{"formula": "hydroxylated monoclinic (1̄11) HfO₂ with surface densities of 2.3 × 10¹⁴ cm⁻² terminal OH, 2.3 × 10¹⁴ cm⁻² bridging OH and 2.3 × 10¹⁴ cm⁻² H₂O", "case": "surface Hf atom (bonded to 6 O, and to N of the adsorbate; 1.9 Å below the adsorbate-free surface's top heavy atom) beside reacted Sn(NMe2)4 (turned into C8H25N4Sn (with H from the slab, on Hf and O)), coverage 0.76 per nm²", "xc": "HSE06 ΔSCF on r²SCAN+rVV10 geometries", "remark": "its lab check passed, but had no case like this; other products may be lower; less sure for a transition metal in a compound", "core-level Hf 4f7/2 binding-energy shift (relative to the substrate's own line) [eV]": 0.11}